Computed values

A full inhibitor layer of acetone (bound by acetone → C3H5O* + ½ H2) on bare Mo(110) surface (A = 1.54 nm², θ = 4.6 molecules nm⁻²) was studied in r2SCAN+rVV10, where its mean d_C-Mo at the adsorbate-surface interface equals 2.35 Å, its mean d_O-Mo at the adsorbate-surface interface equals 2.17 Å, its mean Q_Bader of a molecule's largest adsorbed fragment equals -1.16 e and its inhibitor-induced change in the dipole moment of the cell, relative to the uninhibited surface, positive if its positive end points away from the surface equals 1.27 e Å.